Ag₄PdSr in F4̄3m, #216, lanthanum-on-strontium substitution, substitution level 1/4 by DFT (LDA) (remark: doubtful: the average over energy may be far from the value at the Fermi level itself, and can even change the other way) → DOS within ~0.4 eV of EF 0.343 states/eV per atom
AlGa₂Zr in I4̄m2, #119, neutral gallium-on-aluminum antisite, calculated in a cell of 36 atoms by r²SCAN+SOC → DOS within ~0.4 eV of EF 0.284 states/eV per atom
HfScSb in P4/nmm, #129, magnesium-on-scandium substitution, substitution level 1/8 by optB86b-vdW → DOS within ~0.4 eV of EF 0.753 states/eV per atom
Bi₂RuCaO₈ in P2/m, #10, nitrogen-on-oxygen substitution (site 1 of 3), substitution level 1/16 by DFT-r2SCAN → DOS within ~0.4 eV of EF 0.443 states/eV per atom
Zn₃Pt₂Sc in P6/mmm, #191, neutral zinc vacancy, calculated in a cell of 36 atoms by DFT-HSE06 → DOS within ~0.4 eV of EF 0.363 states/eV per atom
WSiGe in Amm2, #38 by WC → DOS within ~0.4 eV of EF 0.370 states/eV per atom
D03 GaFe₃, nickel-on-gallium substitution, 25% Ni-doped by optB88-vdW → DOS within ~0.4 eV of EF 1.072 states/eV per atom, electron spin polarization in an energy window around EF -35.65 %, total magnetization of the cell 26.2 μ_B, highest spin moment of any atom 2.327 μ_B
Ti3Pt4Si4 in C2/m, Sn substituting for Si (next to 6 Pt and 3 Ti), 1 in 12 by DFT-r2SCAN → DOS within ~0.4 eV of EF 0.499 states/eV per atom
InPd₄Gd in F4̄3m, #216 by AM05+U → DOS within ~0.4 eV of EF 0.496 states/eV per atom, electron spin polarization in an energy window around EF 5.44 %, highest spin moment of any atom 6.918 μ_B
ordered Si₀.₅Ge₀.₃₁₂₅Sn₀.₁₈₇₅ in Cm, #8, cobalt-on-silicon substitution (site 7 of 8), substitution level 1/16 by DFT-PBEsol (remark: doubtful: it relaxed to a cell whose proportions differ from the given one's by over 8%) → DOS within ~0.4 eV of EF 0.180 states/eV per atom
TiZr₂HfN₄ in P4mm, #99 by DFT-HSE06 → DOS within ~0.4 eV of EF 0.307 states/eV per atom
Ta2GaC MAX phase in P63/mmc, Pt substituting for Ga, 1 in 8 by DFT-HSE06 → DOS within ~0.4 eV of EF 0.288 states/eV per atom